First-principles data

According to transition-state theory on r2SCAN+rVV10, the reaction Si-C + HBr → Si-Br + H-C of one molecule with one Si-C bond in amorphous silicon oxycarbide with 9% C and no H (modelled as Si42C10O64) (at one 1.97 Å bond picked for a low transition state, with the attacked Si bonded to 2 O and 2 C, and the leaving C to 4 Si at angles of 84°, 104° and 129° to the bond) (remark: not checked against measurements; the glass is a bond-switching model; no tunnelling or back reaction) has a lg A at 900 °C (prefactor A in s⁻¹, incl. ZPVE contribution) of 12.2.